Simulation summary

r2SCAN meta-GGA predicts that SmAuAl in No. 62 has a states at Fermi level with spin-orbit coupling of 0.59 per eV per atom.
r²SCAN+rVV10 predicts that stannous selenide in No. 42 has a states at Fermi level with spin-orbit coupling of 0.05 per eV per atom.
r2SCAN meta-GGA gives Ti2Ni2SnSb in R3m a states at Fermi level with spin-orbit coupling of 0.57 per eV per atom.
r2SCAN meta-GGA predicts that Ba$_{2}$Ir$_{2}$In$_{3}$Sn in No. 8 has a states at Fermi level with spin-orbit coupling of 0.46 per eV per atom.
r2SCAN meta-GGA gives MgZr$_{2}$Sn in No. 123 a states at Fermi level with spin-orbit coupling of 0.81 per eV per atom.
r2SCAN meta-GGA predicts that Ta$_{4}$Mo$_{3}$Pt in No. 47 has a states at Fermi level with spin-orbit coupling of 0.49 per eV per atom.
r²SCAN+rVV10 predicts that K2AgSnBr6 in I4/m has a states at Fermi level with spin-orbit coupling of 0.17 per eV per atom.
r2SCAN meta-GGA predicts that LaCu$_{2}$SnSb in No. 129 has a states at Fermi level with spin-orbit coupling of 0.10 per eV per atom.
r2SCAN meta-GGA predicts that GdZrAu$_{2}$Ga$_{2}$ in No. 187 has a states at Fermi level with spin-orbit coupling of 0.43 per eV per atom.
r2SCAN meta-GGA gives ordered SnAs$_{0.5}$P$_{0.5}$ in No. 38 a states at Fermi level with spin-orbit coupling of 0.27 per eV per atom.
r2SCAN meta-GGA predicts that W$_{3}$Al$_{4}$Ge$_{2}$ in No. 5 has a states at Fermi level with spin-orbit coupling of 0.29 per eV per atom.
r2SCAN meta-GGA gives BaPdPtSn$_{2}$ in No. 119 a states at Fermi level with spin-orbit coupling of 0.58 per eV per atom.
r2SCAN meta-GGA gives LaMgPt2P2 in P-3m1 a states at Fermi level with spin-orbit coupling of 0.20 per eV per atom and a cohesive energy with spin-orbit coupling of 4.91 eV/atom.
r2SCAN meta-GGA gives Sc3NiAu2 in P4/mmm a states at Fermi level with spin-orbit coupling of 0.66 per eV per atom.
r2SCAN meta-GGA gives Ca8PdPt2 in Cm a states at Fermi level with spin-orbit coupling of 0.44 per eV per atom.
r2SCAN meta-GGA predicts that Mg$_{2}$Zn$_{2}$Sn in No. 65 has a states at Fermi level with spin-orbit coupling of 0.32 per eV per atom.
r²SCAN+rVV10 predicts that SrCa2YbSb2O in I4mm has a states at Fermi level with spin-orbit coupling of 0.30 per eV per atom.
r2SCAN meta-GGA gives V$_{2}$RuIr in No. 11 a states at Fermi level with spin-orbit coupling of 0.61 per eV per atom and a cohesive energy with spin-orbit coupling of 5.89 eV/atom.
r²SCAN+rVV10 predicts that Ba$_{5}$AlAt$_{5}$ in No. 12 has a states at Fermi level with spin-orbit coupling of 0.19 per eV per atom.
r2SCAN meta-GGA gives KBaAu$_{2}$H$_{6}$ in No. 15 a states at Fermi level with spin-orbit coupling of 0.27 per eV per atom.
r2SCAN meta-GGA predicts that Mn$_{2}$Pd$_{4}$Pt$_{3}$ in No. 12 has a states at Fermi level with spin-orbit coupling of 0.84 per eV per atom.
r2SCAN meta-GGA predicts that OsCeGeH₂ in Cmcm has a states at Fermi level with spin-orbit coupling of 0.49 per eV per atom.
r2SCAN meta-GGA predicts that Na$_{5}$TeO$_{6}$ in No. 12 has a states at Fermi level with spin-orbit coupling of 0.55 per eV per atom.
r2SCAN meta-GGA gives Ca$_{2}$AgAu$_{4}$Al$_{3}$ in No. 115 a states at Fermi level with spin-orbit coupling of 0.41 per eV per atom.